r²SCAN predicts that monoclinic As1 Cd2 P3 Sn2 in C2, No. 5 has a cell volume per atom of 26.2 Å3/atom. r²SCAN predicts that monoclinic F7 Sm1 Zr1 in P2_1, No. 4 has an E_form of -4.22 eV per atom. r²SCAN gives the (111) surface of TiTc in Pm-3m a workfunction of 3.93 eV. r²SCAN predicts that orthorhombic Ni1 Sr4 Zn3 in Pmm2, No. 25 has a magnetic moment per atom of 0.00 μ_B/atom. AMSET without the carriers' screening of phonons (r2SCAN's bands fitted to HSE06's, with spin-orbit coupling) predicts that cadmium tin diphosphide chalcopyrite has a relative contribution of polar optical phonons to hole scattering in the pure crystal at 600 K of 90 %, a ratio of the maximum p-type power factor along the best axis to the worst-axis power factor at the same carrier concentration (AMSET, 600 K) of 1.1, a (S²σ)_max for hole doping along the highest-PF axis (AMSET, T = 600 K) of 42.4 μW/(cm K²), a hole conductivity σ_p from AMSET (10¹⁹ holes/cm³, 600 K) of 72 S/cm and a hole mobility at p = 10¹⁹ cm⁻³ and 600 K (AMSET) of 45 cm2/V·s. r²SCAN predicts that orthorhombic Co1 N2 Zr4 in Cmcm, No. 63 has a density of 7.14 g/cm³, an energy above the convex hull of competing phases of 1 meV per atom, an atomization energy per atom of 6.54 eV per atom and a total density of states (TDOS) at E_F of 0.41 per eV per atom. a model fitted to full electron-phonon transport (PBEsol, on bands fitted to HSE06's, with spin-orbit coupling) predicts that rhombohedral Ag3 As2 Rb3 in R-3m, No. 166 has a maximum p-type power factor (direction-averaged, from a model fitted to full matrix elements) of 7.2 μW/(cm K²). r²SCAN predicts that hexagonal Ge1 Hf1 Mn1 in P-62m, No. 189 has a magnetic moment per atom of 0.94 μ_B/atom. HSE06 predicts that tetragonal Cd2 S4 Si1 in I-42m, No. 121 has a calculated VBM–CBM gap of 3.29 eV. r2SCAN+rVV10 gives orthorhombic Ag1 As1 Pt1 S2 in Cmc2_1, No. 36 a cell volume per atom of 19.1 Å3/atom. HSEsol gives tetragonal Ge2 O6 Ti1 in P4_2/mnm, No. 136 a cell volume per atom of 9.4 Å3/atom. r²SCAN gives orthorhombic Ge1 Ni5 in Cmmm, No. 65 a modulus of elasticity in shear of 88 GPa and an elastic modulus of 233 GPa. PBEsol with the coupling to phonons predicts that HfNb2C3 in P-3m1 has an electronic specific heat coefficient γ of 6.21 mJ/(mol K²). r2SCAN with the gap of HSE06, with independent particles predicts that orthorhombic CaNb2O6 (calcium metaniobate) in Cmcm, No. 63 has a largest principal value of the long-wavelength refractive index n_∞ of 2.29 and a WDD single-effective-oscillator energy E_o of 6.7 eV. r²SCAN gives perovskite calcium manganate in Pnma, No. 62 a cell volume per atom of 10.2 Å3/atom. r2SCAN+U gives orthorhombic Cu4 O9 P2 in Pnma, No. 62 a mean free path at which the normalized cumulative κ_ph reaches 0.5 at 300 K in r²SCAN+U BTE calculations of 36.6 nm and a relative weight of four-phonon processes in the scattering of heat-conducting phonons at 300 K (r2SCAN+U Boltzmann transport) of 16.9 %. HSE06 gives tetragonal Ag2 As1 K1 O4 in I-42m, No. 121 a calculated minimum direct energy gap of 2.77 eV. r2SCAN+rVV10 predicts that monoclinic Ta11 W5 in Pm, No. 6 has an E_form of -0.04 eV per atom. r²SCAN predicts that ilmenite-type silver metaantimonate has a high-frequency dielectric constant ε_∞ (r2SCAN) of 4.30. Meep, on r2SCAN predicts that tetragonal Ca1 Cu9 Ga4 in I4/mcm, No. 140 has a WGP extinction ratio at 193 nm of 11.9 dB and a wire-grid transmission for the passed polarisation at 193 nm of 25 %. r²SCAN gives monoclinic LaPt2Ge2 in P2_1/c, No. 14 a magnetic moment per atom of 0.00 μ_B/atom. HSE06 gives Hg2ZnS3 in Cc a calculated minimum direct energy gap of 1.20 eV. r²SCAN gives the (331) surface plane of cubic Na1 Sr7 in Fm-3m, No. 225 a surface energy of 0.40 J/m2. r²SCAN gives rhombohedral Ca3 Sn1 Te4 in R-3m, No. 166 a bulk modulus K of 41 GPa.